Simulation summary

formula  space group  case  functional  result
αII-oxovanadium(V) phosphate  -  Li_i defect, growth conditions most conducive to defect formation  r²SCAN+rVV10 with HSE06 band edges  formation energy with Fermi level in mid gap -0.22 eV
La6Ir2O  P2_1/c  -  r²SCAN  energy of formation -1.13 eV per atom